intermetallic Ca2Cu3Zn8Al6 (R-3m) by r2SCAN -> net magnetic moment 0.00 μB per atom
CuGaCOCl4 (P-1) by HSE06 -> calculated least direct gap 5.12 eV, calculated band gap with spin-orbit coupling 5.11 eV
Si2TeS (P1) by HSE06 -> calculated least direct gap 1.16 eV
2H-tungsten ditelluride by HSE06 -> calculated band gap 1.44 eV [lab value: WTe2 (1T', 6-layer polytype): band gap 0.06 eV (quantum spin Hall monolayer on bilayer graphene/6H-SiC, scanning tunneling spectroscopy)]
TlPF6 (thallium hexafluorophosphate) (C2/c) by r2SCAN+rVV10 -> net magnetic moment 0.00 μB per atom
barium molybdenum oxide (Ba2MoO5) (P4mm) by a fit to the RPA's screening (on r2SCAN's bands) -> inverse range of the screening 1.34 Å⁻¹
MoO2F (P4/mmm) by r2SCAN+rVV10 -> formation energy -2.27 eV per atom
Po2Te3 (R-3m) by r2SCAN+rVV10 -> spin polarisation of the current, negative for the minority spin 0.00 %, root-mean-square Fermi velocity 15.73 10⁵ m/s, lowest plasma frequency of any direction 9.97 eV, resistivity times mean free path 7.2 10⁻¹⁶ Ω m², resistivity times mean free path, along the best axis 7.0 10⁻¹⁶ Ω m², resistivity times mean free path, along the worst axis 7.8 10⁻¹⁶ Ω m²
CaTa3ON5 (P1) by r2SCAN -> shear modulus 95 GPa, Young's modulus 246 GPa
zinc beryllium sulfide (Zn3Be2S5) (P21), (10-2) facet by r2SCAN -> surface energy 0.54 J/m²
ZrNbCN (Pnma) by r2SCAN -> calculated band gap 0.00 eV
AgZnPSe4 (I-4) by r2SCAN+rVV10 -> volume 23.2 Å³ per atom